Q: What does r2SCAN give for a Ga atom (bonded to 4 O; 3.61 Å from the defect) at interstitial H (charge -1; as a hydroxyl; nearest metals Zn at 2.4 Å, Zn at 2.6 Å, In at 2.8 Å, Zn at 3.2 Å and In at 3.3 Å) in amorphous InGaZnO4 of low density (5.53 g/cm³) (remark: not checked against measurements; a learned potential made the glass; metals trap two of the electrons, and in HSE06 such forms are almost never as stable as charge +1; without the cell's charged background, about 0.2 eV higher per unit of positive charge; with the core hole its sign may differ)?
A: The ΔE_B(Ga 1s, initial state) with respect to the pristine-film Ga average is -0.16 eV and the initial-state Ga 1s core-level binding energy shift relative to the same atom in the defect-free structure is 0.06 eV.